Computed values

| Crystal | Symmetry | Case | Theory | Remark | Result | observed |
|---|---|---|---|---|---|---|
| beta-GaN | - | (001) in-plane biaxial strain of +3% | optB88-vdW | - | computed minimum vertical band gap 1.201 eV | unstrained GaN (zincblende, F-43m): band gap = 3.23 eV (direct, modulated photoreflectance) |
| calcium scandium cobalt oxide (Ca2ScCoO5) | Ima2 | - | r²SCAN | - | magnetic moment 0.00 Bohr magnetons per atom | - |
| intermetallic CoNiAl2 | P2/m | (010) in-plane biaxial strain of +1.5% | PBEsol | - | mean atomic volume 12.3 Å³/atom | - |
| cadmium mercury telluride (CdHg2Te3) | P3m1 | - | r²SCAN | without LO-TO splitting | highest-frequency Γ mode without LO–TO splitting 145 cm-1 | - |
| tungsten molybdenum oxide (WMo3O12) | Pm | +2.4% uniaxial deformation along [100], cell otherwise fixed | PBEsol | - | computed minimum vertical band gap 2.545 eV | - |
| tin selenide (SnSe) | - | atomically thin sheet, strained +2.4% along both in-plane axes | r²SCAN | - | valence band maximum below the vacuum level 5.00 eV | - |
| lutetium tantalum oxide (LuTaO4) | P-4m2 | - | PBE | - | directionally averaged hole effective mass (harmonic mean) 1.436 m0 | - |
| MgSnO2 | Pm | - | optB88-vdW | - | effective mass of electrons 0.60 m0 | - |
| Na3SI | R3m | - | HSE06 | - | computed VBM–CBM gap 3.47 eV | - |
| layered Li2MnO3 | C2/m | - | LDA | doubtful | directionally averaged hole effective mass (harmonic mean) 3.539 m0 | - |
| SnGeSe2 | Pmc2_1 | (001) in-plane biaxial strain of +0.75% | LDA | - | directionally averaged hole effective mass (harmonic mean) 0.376 m0 | - |
| NaSbO2 | P4mm | (110) in-plane biaxial strain of +1% | PBEsol | - | lowest Γ-point phonon frequency excluding acoustic modes (imaginary reported as negative) 182.9 cm-1 | - |
| Zn5Se3Te2 | Imm2 | uniaxial strain ∥ [001]: +2% | PBE+D3(BJ) | - | computed minimum vertical band gap 0.728 eV | - |
| barium strontium titanium oxide (Ba2SrTi3O9) | Amm2 | (001) in-plane biaxial strain of -1% | rigid-ion Morse (force field) | doubtful | mean atomic volume 12.4 Å³/atom | - |
| niobium tungsten telluride (NbW3Te8) | P-6m2 | - | SCAN | doubtful: it includes the strain energy of another functional's geometry | formation energy from the elements -0.12 eV per atom | - |
| alpha-GaPO4 | P3_121 | - | PBE | - | ρ 3.369 g/cm3; average distance from each atom to its closest neighbor 1.599 angstrom; lattice parameter along the a axis 4.999 angstrom; c-axis lattice parameter 11.25 angstrom; avg. NN distance at the P site (4 neighbors) 1.550 angstrom | density = 3570 kg/m³, a = 4.87, c = 11.05 Å (trigonal) |